r2SCAN+rVV10 run on LiLuMg18Se16S4 [P3m1] finished: energy of formation = -1.54 eV per atom
r2SCAN+rVV10 run on DyS2 (dysprosium disulfide) [P2_1/c] finished: bulk modulus = 92 GPa
r2SCAN+rVV10 run on Na2Li2Ca8BiSb3O4 [Pmmm] finished: energy of formation = -1.88 eV per atom
r2SCAN meta-GGA run on NdLuSc2O6(121) slab [P2_1/m] finished: surface energy = 1.29 J/m²
HSE06+D3 run on ordered Si3Sb1.5As0.5 [Pm] finished: net moment = 0.00 μB per atom
r2SCAN+rVV10 run on K3BaCoHf4O12 [P3m1] finished: computed band gap = 0.91 eV
r2SCAN meta-GGA run on Fe4CoNi2 [R-3m], (10-10) surface finished: work function = 4.29 eV
strained cells' stresses (r2SCAN+rVV10) run on Bi2Nb3Te5 [I-43m], temperature: 600, bands: hse06, carriers: holes, doping: 19 finished: longitudinal modulus, as AMSET was given it = 184 GPa
HSE06 hybrid DFT run on Y7O6F9 [P2/c] finished: computed band gap = 6.48 eV
r2SCAN meta-GGA run on Ag2NbSbO6(11-23) slab [R-3] finished: surface energy = 1.05 J/m²
harmonic phonons (r2SCAN+U, with PBEsol+U's Born charges) run on Li2PbNiO4 [P4_122], element: Li finished: lowest optical phonon at Γ (negative if imaginary) by r2SCAN+U = 32 cm⁻¹, highest phonon at Γ without the LO shift by r2SCAN+U = 600 cm⁻¹, lowest phonon among the waves that double the cell (negative if imaginary) by r2SCAN+U = 46 cm⁻¹, most imaginary phonon (negative, or 0 if there is none) by r2SCAN+U = 0 cm⁻¹, top of the phonon spectrum by r2SCAN+U = 623 cm⁻¹, mean phonon frequency by r2SCAN+U = 305 cm⁻¹
DFT (PBEsol) run on In3Sn [Pm-3m] finished: energy of formation = 0.01 eV per atom
ensemble Monte Carlo (on r2SCAN's valleys corrected by HSE06) run on LiGa2AsTe2 [Cmc2_1], bands: hse06, direction: fastest, kelvin: 300, field: 100, length: 50 finished: maximum drift velocity of electrons = 1.44 10⁷ cm/s, field at which electrons reach 90% of their maximum velocity = 11 kV/cm, field at the electrons' peak velocity = 14 kV/cm, fall of the electrons' velocity between the field of its maximum and twice that field = 39 %, drift velocity of electrons at 100 kV/cm = 0.39 10⁷ cm/s, mean energy of electrons at 100 kV/cm = 0.423 eV
r2SCAN meta-GGA run on ZnGaGeN3 [P2_1] finished: energy of formation = -0.42 eV per atom
r2SCAN+D4 run on GeSeS [Pmmn] finished: density = 4.22 g/cm³, energy above competing phases = 44 meV/atom [experimental value: GeSeS (α): density = 4 g/cm³]
G0W0 with spin-orbit coupling run on Ca3Al2Ge3O12 garnet finished: computed band gap = 6.82 eV [experimental value: optical gap = 6.0 eV (garnet, approximate, absorption edge near 210 nm, diffuse reflectance)]